cubic perovskite LiBaF3, [110]–[001] shear strain: +4.5% / optB88-vdW (remark: without LO-TO splitting) / highest zone-center phonon 375 cm-1
Na2Zn2CS (#99), with the lattice vectors of Na2Mn2CS / DFT-PBEsol / mean distance to the nearest neighbour 2.358 Å / mean distance from the Zn site to its 2 nearest neighbours 2.017 Å
LiVO2 (#141), uniaxial strain ∥ [110]: +2.4% / DFT-PBE / mean transverse strain -0.650 %
24R-SiC, under biaxial strain of +1% in the (0001) plane / DFT-PBEsol / hole mass (harmonic mean over directions) 0.520 m_e / energy relative to the unstrained cell 3.712 meV/atom / mean in-plane stress, positive in tension 5.709 GPa [expt.: unstrained SiC (α, P63mc): hole mass = 1 m_e (weighted average)]
Ti2CuAl (#123) / TPSS / density of states within about 0.2 eV of the Fermi level 0.998 states/eV per atom
HfTiN (#31) / DFT-PBE / formation energy -1.25 eV/atom
GeSc4Te7 (#164) / rev-vdW-DF2 / density 5.434 g/cm³ / mean distance to the nearest neighbour 2.888 Å / lattice constant a 4.130 Å / lattice constant c 23.70 Å / mean distance from the Sc site to its 6 nearest neighbours 2.942 Å
GeTi3O8 (#21), with the lattice vectors of HfTi3O8 / hybrid DFT (HSE06) / computed smallest direct gap 3.956 eV
EuSiN2 (P3m1) / DFT-PBE / magnetic moment 1.73 μB/atom
Mo2S3Se (#11) / LDA (VWN) / computed smallest direct gap 1.247 eV
Pb2TiMoO6 (#87) / CHGNet 0.3.0 (machine-learned potential) / lowest optical phonon at the zone centre (negative if imaginary) 17.52 cm⁻¹
SiSe2 (#72) / PBE0 / computed band gap 2.97 eV [expt.: SiSe2 (phase not stated): band gap = 2.4 eV]
GaP (R-3m) / HSEsol / computed band gap 1.41 eV [expt.: GaP (phase not stated): band gap = 2.2 eV (indirect, at 0 or 4 K)]
Pt2CoCu9 (#123) / DFT-PBEsol / volume 12.0 Å³/atom
InGa2PAs2 (#119) / DFT-PBEsol / formation energy -0.27 eV/atom
sulvanite Cu3NbS4 (P-43m) / DFT (LDA) / lowest optical phonon at the zone centre (negative if imaginary) 89.31 cm⁻¹